Crystal	System	Functional	Calculated band gap [eV]
aluminum chloride oxide (AlOCl)	sheet, in the FeOCl lattice	WC	5.4